Computed values

HSE06 on r2SCAN+rVV10 geometries run on anatase TiO2 with 1 Nd for Ti and 1 F for O in 16 formula units, lowest arrangement found, stress-free, space group P1 (remark: not checked against measurements; 4f levels left out) finished: calculated VBM–CBM gap = 3.68 eV
HSE06 on r2SCAN+rVV10 geometries run on vacancy-compensated In-doped Pca2₁ ZrO2, In on 6.25% of cation sites and vacancies on 1.56% of O sites, (001) film, +2% biaxial strain, Zr30In2O63 SQS cell, homogeneous polarization switching via Pbcm with O crossing the cation planes finished: calculated VBM–CBM gap (at the transition state) = 4.63 eV